1. SnSc₆Se₅ (space group C2/m), Sn_{Se}⁰ defect (site 1 of 3), vs. pure elements, 36 atoms/cell: r²SCAN+D3(BJ) (remark: doubtful: it includes the strain energy of another functional's geometry) formation enthalpy 2.16 eV
2. Os₄Sb₄TeS₃ (space group P1): B3LYP computed bandgap 2.10 eV
3. Ag₂CaSe₂ (space group P3̄m1): r²SCAN+D4 effective mass of electrons 0.14 m0
4. Zr4C2TeSe (space group P-6m2), (11-20) surface, 3.5 Å film: HSE06 hybrid DFT computed bandgap 0.00 eV
5. Sn₅Ag (010) (space group Cmmm), d_slab = 22.0 Å: DFT (PBEsol) work function φ 4.16 eV
6. IrScBaO₆ (space group P312), Irᵢ⁰ defect, vs. pure elements, 27 atoms/cell: MACE-MPA-0 (machine-learned potential) formation enthalpy -0.53 eV
7. HgMgS₂ (space group R3̄m): r2SCAN meta-GGA cell parameter a 3.936 Å, lattice parameter c 21.54 Å
8. NbTl₂RbSe₄ (space group I4̄2m): HSE06 hybrid DFT computed bandgap 2.72 eV
9. AgLi₃K₄Se₄ (space group I4̄2m): vdW-DF computed bandgap 1.92 eV
10. Ra2CdBi2 (space group C2/c), In substituting for Cd, 1 in 6: HSE06 hybrid DFT (remark: doubtful: it includes the strain energy of another functional's geometry) energy of substitution 0.45 eV
11. theta-TaN (space group P-6m2), H substituting for N, 25% H: r2SCAN meta-GGA (remark: doubtful: the cells may differ in a second way, such as a distortion that only some of them made, so their differences needn't come from the stated change) avg. dopant–NN distance (6 neighbors) 2.257 Å
12. Pt3SSe3Te2 (space group Cm), Bi substituting for Te (site 2 of 2), 1 in 12: rev-vdW-DF2 (remark: doubtful: it includes the strain energy of another functional's geometry) energy of substitution 0.22 eV
13. TaFeSi (space group Pnma), (100) surface, 6.1 Å film: DFT (PBEsol) work function φ 5.03 eV
14. V5W2Cr (space group I4/mmm), (100) surface, 10.6 Å film: r2SCAN meta-GGA N(E) within ~0.2 eV of E_F 1.082 states/eV per atom
15. V₂Se₃ (space group Cm): MACE-MPA-0 (machine-learned potential) ΔH_f -0.63 eV/atom
16. SnFeLaN (space group P4/nmm): DFT (PBEsol) magnetization M 0.53 Bohr magnetons per atom
17. HfTi3As2P2 (space group P3m1): PET-MAD-S 1.6 (machine-learned potential) G_H 84.07 GPa, VRH-averaged elastic modulus E 206.1 GPa, elastic tensor component C11 214.0 GPa, elastic tensor component C12 71.71 GPa, elastic tensor component C13 88.49 GPa, elastic tensor component C33 201.4 GPa
18. InCoRhSc (space group F4̄3m), Ga_{In} defect, 1 of 8 replaced: r2SCAN meta-GGA N(E) within ~0.4 eV of E_F 0.386 states/eV per atom
19. Ag₅Zr (space group C2/m), Cu_{Ag} defect (next to 12 Ag), 1 of 30 replaced: PET-OMAD-S (machine-learned potential) energy of substitution 0.36 eV
20. FeSO₄ (space group Pnma), Hᵢ⁰ defect, 48 atoms per supercell: r2SCAN meta-GGA maximum change in position of a host atom 0.231 Å
21. AuAsTe (space group C2/m): HSE06 hybrid DFT (remark: doubtful: it includes the strain energy of another functional's geometry) ΔH_f 0.02 eV/atom
22. ZrSc₃O (space group Cm), v_{Zr}⁰ defect (13-fold site), vs. pure elements, 30 atoms/cell: r²SCAN-L (remark: doubtful: it includes the strain energy of another functional's geometry) formation enthalpy 2.04 eV
23. Ga₂Se₂Te (space group Cc), v_{Te}⁰ defect, vs. pure elements, 40 atoms/cell: HSE06 hybrid DFT (remark: doubtful: it includes the strain energy of another functional's geometry) formation enthalpy 2.36 eV
24. AgRb₅Sb₂ (space group R3̄m), v_{Ag}⁰ defect, 32 atoms per supercell: r²SCANh total spin magnetic moment of the cell 1 Bohr magnetons, largest on-site spin moment 0.267 Bohr magnetons
25. Al₈CuPt₂Ir (space group C222), Al_{Pt}⁰ defect (next to 8 Al and 2 Ir), vs. pure elements, 36 atoms/cell: r²SCAN+SOC (remark: doubtful: it includes the strain energy of another functional's geometry) formation enthalpy 1.40 eV
26. HfSeTe (space group P1), neutral Se vacancy (site 1 of 5), 30-atom cell, from the pure elements: HSE06+D3(BJ) (remark: doubtful: it includes the strain energy of another functional's geometry) formation enthalpy 4.64 eV
27. RuCoCu2Al6 (space group P3m1), neutral Al-on-Ru antisite, 40-atom cell: r2SCAN meta-GGA mean radial shift ⟨Δr⟩ of the defect's first neighbours (negative if inward) 0.060 Å, maximum change in position of a host atom 0.147 Å
28. RhSn2 (space group Fm-3m), (311) surface, 11.4 Å film: r2SCAN meta-GGA work function φ 4.63 eV
29. Zn₄HgSTe₄ (space group F222): CAM-B3LYP optical absorption threshold at 10 per micron 4.674 eV, reflectance R at λ = 589 nm 16.52 %, 589 nm refractive index 2.369, k at 589 nm 0.000, 193 nm refractive index 3.082, k at 193 nm 1.015
30. Al₂CoTa (110) (space group P4/mmm), d_slab = 6.0 Å: DFT (PBEsol) surface formation energy 2.44 J/m^2
31. Sn₆CuAu₂Ni₃ (space group P3̄m1): PET-OMat-S (machine-learned potential) ΔH_f -0.20 eV/atom
32. Al₂Ru₃Ti (112̄0) (space group P3̄m1), d_slab = 8.5 Å: r2SCAN meta-GGA computed bandgap 0.00 eV